Simulation summary

| Formula | Symmetry | Functional | Remark | Enthalpy of formation [eV per atom] |
|---|---|---|---|---|
| K4SeSO6 | P3m1 | r2SCAN+D3(BJ) | - | -1.78 |
| Ta2WMoC4 | P3m1, no. 156 | r2SCAN | - | -0.19 |
| YNi3Ag2 | P6/mmm | LDA | - | -0.12 |
| Hf3ZrGeSi | C2 | HSE06 | - | -0.79 |
| Sr2ZnO3 | Imm2, no. 44 | HSE06 | - | -2.29 |
| Y2Ag | I4/mcm, no. 140 | optB88-vdW | doubtful: it includes the strain energy of another functional's geometry | -0.18 |
| MgPb2Zn2S5 | R3m, no. 160 | LDA | doubtful: it includes the strain energy of another functional's geometry | -0.76 |
| CdIn4P4Se | R3m, no. 160 | optB86b-vdW | - | -0.26 |